{"formula": "ordered AlP0.5As0.25Sb0.25", "sg": "P3m1", "xc": "GGA-PBEsol", "enthalpy of formation [eV/atom]": -0.36}
{"formula": "ZrMo2Se2Te4", "sg": "P3m1", "xc": "LDA", "remark": "doubtful: it includes the strain energy of another functional's geometry", "enthalpy of formation [eV/atom]": -0.54}
{"formula": "Hf4AgIn3", "sg": "I4/mmm", "xc": "GGA-PBEsol", "enthalpy of formation [eV/atom]": -0.20}
{"formula": "TiW3S6Se2", "sg": "R-3m", "xc": "r²SCAN+rVV10", "enthalpy of formation [eV/atom]": -0.75}
{"formula": "ordered Cs0.75Na0.25Te", "sg": "Immm", "xc": "AM05", "remark": "doubtful: it includes the strain energy of another functional's geometry", "enthalpy of formation [eV/atom]": -0.78}
{"formula": "SbAl3N2P2", "sg": "P3m1", "xc": "MS-B86bl", "remark": "doubtful: it includes the strain energy of another functional's geometry", "enthalpy of formation [eV/atom]": -0.35}
{"formula": "Ca2Ni4AgSn3", "sg": "P-4m2", "xc": "GGA-PBEsol", "enthalpy of formation [eV/atom]": -0.33}
{"formula": "AuSi4", "sg": "Ccce", "xc": "rSCAN", "enthalpy of formation [eV/atom]": 0.41}
{"formula": "Ti2ZnGa", "sg": "P4/mmm", "xc": "TM", "enthalpy of formation [eV/atom]": -0.42}
{"formula": "Ba2CN2H2", "sg": "P-3m1", "xc": "AM05", "enthalpy of formation [eV/atom]": -0.79}
{"formula": "Tl2Cu3Se4", "sg": "Fmmm", "xc": "HSE06", "remark": "doubtful: it includes the strain energy of another functional's geometry", "enthalpy of formation [eV/atom]": -0.14}
{"formula": "Ga7Sb3As4", "sg": "R3m", "xc": "GGA-PBEsol", "enthalpy of formation [eV/atom]": -0.20}
{"formula": "In2Ga3Al3P8", "sg": "P3m1", "xc": "PET-OMat-S (machine-learned potential)", "enthalpy of formation [eV/atom]": -0.42}
{"formula": "Ga7P6Sb", "sg": "Cm", "xc": "r²SCAN", "enthalpy of formation [eV/atom]": -0.45}
{"formula": "zinc-blende HgO", "xc": "MS-PBEl", "enthalpy of formation [eV/atom]": -0.06, "measured": "HgO (Pnma): formation enthalpy = -90.79 kJ/mol (298 K)"}
{"formula": "GeAs2S2Te2", "sg": "Pmm2", "xc": "TM", "remark": "doubtful: it includes the strain energy of another functional's geometry", "enthalpy of formation [eV/atom]": 0.02}
{"formula": "ordered Zn0.5Cd0.5S0.5Se0.25Te0.25", "sg": "Aem2", "xc": "GGA-PBEsol", "enthalpy of formation [eV/atom]": -0.57}
{"formula": "ordered Mg0.5Zn0.25Cd0.25Se0.25Te0.75", "sg": "Pm", "xc": "rSCAN", "remark": "doubtful: it includes the strain energy of another functional's geometry", "enthalpy of formation [eV/atom]": -0.86}
{"formula": "RhCo3N", "sg": "Pm-3m", "xc": "LDA", "remark": "doubtful: it includes the strain energy of another functional's geometry", "enthalpy of formation [eV/atom]": -0.04}
{"formula": "Sr2AuAsO6", "sg": "C2/m", "xc": "MACE-MPA-0 (machine-learned potential)", "enthalpy of formation [eV/atom]": -1.83}
{"formula": "Cu2HgGeSTe3", "sg": "Cm", "xc": "HSE06", "remark": "doubtful: it includes the strain energy of another functional's geometry", "enthalpy of formation [eV/atom]": -0.24}
{"formula": "ordered In0.8Al0.2As0.2Sb0.8", "sg": "R3m", "xc": "HSE06", "enthalpy of formation [eV/atom]": -0.23}
{"formula": "Ag4Ga", "sg": "I-42m", "xc": "LDA", "remark": "doubtful: it includes the strain energy of another functional's geometry", "enthalpy of formation [eV/atom]": 0.18}
{"formula": "PdNi6Ag2In3", "sg": "P3m1", "xc": "PET-OMat-S (machine-learned potential)", "enthalpy of formation [eV/atom]": 0.05}
{"formula": "Mn4NbGa3", "sg": "I4/mmm", "xc": "r²SCAN", "enthalpy of formation [eV/atom]": -0.22}
{"formula": "FeCoNi", "sg": "Pnma", "xc": "vdW-DF-cx", "remark": "doubtful: it includes the strain energy of another functional's geometry", "enthalpy of formation [eV/atom]": 0.01}
{"formula": "Pd3Nb2S8", "sg": "P-3m1", "xc": "r²SCAN+rVV10", "enthalpy of formation [eV/atom]": -0.75}
{"formula": "K2PdH6", "sg": "Fm-3m", "xc": "SOGGA", "enthalpy of formation [eV/atom]": -0.27}
{"formula": "SrCa3Po4", "sg": "Pm-3m", "xc": "vdW-DF-C09", "enthalpy of formation [eV/atom]": -1.52}
{"formula": "Mg3Pt2Cd2", "sg": "R-3m", "xc": "GGA-PBEsol", "enthalpy of formation [eV/atom]": -0.47}
{"formula": "LiLaTi2O6", "sg": "Amm2", "xc": "GGA-PBEsol", "enthalpy of formation [eV/atom]": -3.15}
{"formula": "Ag4AlGa", "sg": "Pmc21", "xc": "r²SCAN+SOC", "remark": "doubtful: it includes the strain energy of another functional's geometry", "enthalpy of formation [eV/atom]": -0.01}